First-principles data

Calculations on a free-standing (111) film of 5 cation layers cut from polar orthorhombic (Pca21) HfO2 (polar axis c, with 3 HCl taken up on each face per 45 Å² cell) with one-shot HSE06 on r2SCAN+rVV10 orbitals and geometries (remark: not checked against measurements; sensitive to the arrangement of H) yield an ionization energy shift with respect to the bare film (referenced to the bulk band edge, average of both faces) of 0.96 eV.
Calculations on a polar o-phase (Pca21) Hf0.5Zr0.5O2 (110) film with 8 layers of metal ions and vacuum on both sides (polar axis c, Hf and Zr in alternate planes, with 1 HF taken up on each face per 37 Å² cell) with one-shot HSE06 on r2SCAN+rVV10 orbitals and geometries (remark: not checked against measurements; sensitive to the arrangement of H) yield an ionization energy shift with respect to the bare film (referenced to the bulk band edge, average of both faces) of 1.44 eV.